{"compound": "a-HfO₂ (6.7 OH/nm²)", "system": "reaction HfCl4 → HfCl3* + Cl* at a full inhibitor layer of 1,3-dimethylimidazol-2-ylidene (bound by IMe + H* → C5H9N2*; 0.8 per nm²), cell footprint 1.19 nm², gas pressure set to 10 Pa", "method": "transition-state theory on HSE06-D3(BJ)//r2SCAN+rVV10", "remark": "not checked against measurements; from a constrained structure, not a true saddle; in the adsorbed product the ligand only bridges to the surface; no saddle was found; one patch of a glass that a learned potential made; the product can fall back, so it assumes a further step that takes 1 s; with estimated vibrations", "log10(r_net / s⁻¹) per site at 150 °C, competing reactions neglected": -3.6, "log10(r_net / s⁻¹) per site at 250 °C, competing reactions neglected": -2.7, "log10(r_net / s⁻¹) per site at 350 °C, competing reactions neglected": -2.1}